Formula	System	Theory	Result
gas-phase reaction Al(CH3)3 + Si(O)(OSiH3)3 → Al(CH2)(CH3)2 + Si(OH)(OSiH3)3	second reactant: a molecular model of a non-bridging oxygen, which is an Si-O radical; surface modeled: silica	ωB97X-D3(BJ)	Hirshfeld charge on the Al in the first product 0.56 e; O-H distance (new bond in the second product) 0.96 Å; O-H Mayer bond order (new bond in the second product) 0.93; Hirshfeld charge on the O at the reaction site in the second product -0.31 e
the gas-phase abstraction Al(CH3)3 + H → Al(CH2)(CH3)2 + H2	-	ωB97X-D3(BJ)	Hirshfeld charge on the Al in the first product 0.56 e; H-H distance (new bond in the second product) 0.76 Å; H-H Mayer bond order (new bond in the second product) 1.00
bimolecular gas-phase abstraction step CH3 + Al(C2H5)3 → CH4 + Al(CH3CH)(C2H5)2	-	ωB97X-D3(BJ)	Hirshfeld charge on the Al in the first product 0.53 e; C-H distance (new bond in the second product) 1.10 Å; C-H Mayer bond order (new bond in the second product) 1.00; Hirshfeld charge on the C in the second product -0.17 e
bimolecular gas-phase abstraction step OH + AlH(CH3)2 → H2O + AlH(CH2)(CH3)	-	ωB97X-D3(BJ)	Hirshfeld charge on the Al in the first product 0.52 e; O-H distance (new bond in the second product) 0.96 Å; O-H Mayer bond order (new bond in the second product) 1.00; Hirshfeld charge on the O in the second product -0.33 e